First-principles data

We ran BEEF-vdW on ordered Ga₀.₂₅Al₀.₆₂₅In₀.₁₂₅N (No. 6) and found that its average volume per atom is 11.6 Å3/atom.

We ran DFT-r2SCAN on Ti2Te (P63/mmc) (remark: without LO-TO splitting) and found that its highest-frequency Γ mode without LO–TO splitting is 321 cm^-1.

When ordered Sn₀.₅Ge₀.₄Si₀.₁ (No. 82) is calculated with DFT-HSE06, the highest phonon frequency at q = 0 for the cell used in the calculation is 336.4 cm^-1 and the Ge₉Si–Sn₉Si mixing energy (I4̄ endmembers as reference) is 33.35 meV per atom.

We ran DFT-PBEsol on K2LaYO4 (P2/m) and found that its E_f is -2.74 eV/atom.